Computed values

r2SCAN meta-GGA predicts that an In atom (neighbours O at 2.08, 2.11, 2.13 and 2.48 Å; H at 1.85 Å; nearest metal Ga at 3.03 Å; 1.85 Å from the defect) at an O vacancy holding one H (charge -1; as H on metal; the missing O was bonded to 2 In and 1 Ga; nearest metals Ga at 1.6 Å, In at 2.1 Å, In at 2.7 Å, Ga at 3.5 Å and Ga at 3.6 Å) in amorphous InGaZnO4 (cooled at 270 K/ps) (remark: such values missed their lab check, which had only other elements; a learned potential made the glass; it may ionize in a larger cell; metals trap two of the electrons, and in HSE06 such forms are almost never as stable as charge +1) has a quadrupole coupling C_Q of ¹¹⁵In of -135 MHz and a field-gradient asymmetry η of 0.77.